DFT results

Q: What does r2SCAN ΔSCF on HSE06 geometries give for an O atom (bonded to 1 N at 1.54 Å and 2 Al at 1.79 to 1.80 Å; bonded to the added N; 4.3 Å into the amorphous Al2O3 from the interface) at an O vacancy with added N (charge +1; 5.2 Å into the amorphous Al2O3 from the interface) in a stack of amorphous Al2O3 on an amorphous In3GaZn2O8 substrate (remark: atoms' shifts narrowly missed their lab check; one small model of the interface; includes a wider rearrangement of the stack)?
A: The E_B − ⟨E_B⟩ for O 1s (average taken inside the amorphous Al2O3 without the defect) is 1.29 eV.

Task: estimate the LAK ΔSCF on r2SCAN geometries result for an O atom (neighbours Zn at 1.91 Å (which has 4 O), Ga at 1.93 Å (5 O), In at 2.06 Å (5 O); 3.18 Å from the defect) at an O vacancy with one H 2.3 Å away (charge -1; as H on metal; the missing O was bonded to 3 In and 1 Ga; the metals nearest to the vacant site are In at 1.9 Å, In at 1.9 Å, Ga at 2.1 Å, In at 2.6 Å and Ga at 3.6 Å) in amorphous InGaZnO4 (remark: not checked against measurements; a learned potential made the glass; it may ionize in a larger cell; metals trap two of the electrons, and in HSE06 such forms are almost never as stable as charge +1; without the cell's charged background, about 0.2 eV higher per unit of positive charge).
Answer: ΔBE(O 1s) relative to the O mean in the defect-free film -0.46 eV

Task: estimate the PBEsol ΔSCF on r2SCAN geometries result for an O atom (bonded to 1 Hf at 1.98 Å and 1 Zr at 1.99 Å with an angle of 153°; 2.8 Å from the defect's centre; 4.2 Å into the orthorhombic Hf0.5Zr0.5O2 from the electrode's outer plane that the polarization points away from) at N on O's site (1.8 Å into the orthorhombic Hf0.5Zr0.5O2 from the electrode's outer plane that the polarization points away from) in a stack of orthorhombic-phase Hf0.5Zr0.5O2 layer contacted on both sides by tungsten (001) (remark: atoms' shifts narrowly missed their lab check; one small model of the interface; the shift's zero is unsure by a few tenths of an eV).
Answer: O 1s core-level binding-energy shift relative to the mean line 3 to 5.5 Å from the metal in the defect-free orthorhombic Hf0.5Zr0.5O2 -0.93 eV, initial-state part of the O 1s shift (relative to the mean line 3 to 5.5 Å from the metal in the orthorhombic Hf0.5Zr0.5O2 without the defect) -0.67 eV and final-state (screening) part of the O 1s shift (relative to the mean line 3 to 5.5 Å from the metal in the orthorhombic Hf0.5Zr0.5O2 without the defect) -0.26 eV

Task: estimate the r2SCAN ΔSCF on HSE06 geometries result for an O atom (bonded to 3 Si at 1.73 to 1.96 Å; 0.4 Å from the defect's centre; 1.1 Å into the 4H-SiC from the interface) at a C vacancy (charge 0; 0.8 Å into the 4H-SiC from the interface) in a stack of SiO2 layer on the 4H-SiC(11-20) surface (remark: atoms' shifts narrowly missed their lab check; one small model of the interface; atoms move off their sites).
Answer: O 1s core-level shift relative to the same atom in the defect-free structure 1.05 eV

Q: What does r2SCAN ΔSCF on HSE06 geometries give for an O atom (bonded to 2 Si at 1.60 to 1.64 Å with an angle of 133°; 5.9 Å from the defect's centre; 2.5 Å into the amorphous SiO2 from the interface) at an O vacancy (charge 0; 3.4 Å into the amorphous SiO2 from the interface) in a stack of monoclinic HfO2(001) on amorphous SiO2 (remark: atoms' shifts narrowly missed their lab check; one small model of the interface)?
A: The O 1s core-level shift relative to the same atom in the defect-free structure is 0.00 eV.

Task: estimate the PBEsol ΔSCF on r2SCAN geometries result for Al on La's site next to a vacancy of O in hexagonal La2O3 [P-3m1] (charge +2, on the O site with 6 La at 2.73 Å and the O site with 4 La at 2.37 to 2.45 Å, atom: O with 1 Al at 1.81 Å and 3 La at 2.38 to 2.43 Å, 1.8 Å from the defect) (remark: such values missed their lab check).
Answer: O 1s binding energy shift with respect to the corresponding site in the pristine bulk 0.77 eV and O 1s binding energy minus its site-averaged value in the defect-free lattice 0.90 eV

Q: What does HSE06 ΔSCF on r2SCAN geometries give for an O atom (neighbours Ga at 1.99 Å (which has 5 O), Zn at 2.00 Å (6 O), Zn at 2.04 Å (4 O), Ga at 2.05 Å (5 O)) in amorphous Ga-Zn-O with Ga:Zn = 1:1 (defect-free, quenched sample 4) (remark: not checked against measurements; a learned potential made the glass)?
A: The ΔBE(O 1s) relative to the O mean in the defect-free film is -1.07 eV.

Task: estimate the PBEsol ΔSCF on HSE06+D3(BJ) geometries result for an O atom (bonded to 3 Hf at 1.99 to 2.08 Å; 4.4 Å from the defect's centre; 4.1 Å into the amorphous HfO2 from the other interface) at an O vacancy (charge 0; 6.2 Å into the amorphous HfO2 from the interface) in a stack of single-layer WS2 with an amorphous HfO2 overlayer (remark: atoms' shifts narrowly missed their lab check; one small model of the interface).
Answer: O 1s core-level shift relative to the same atom in the defect-free structure -0.03 eV, O 1s binding-energy shift excluding final-state screening, vs. the same atom with no defect -0.02 eV and final-state contribution to the O 1s core-level shift relative to the same atom without the defect -0.01 eV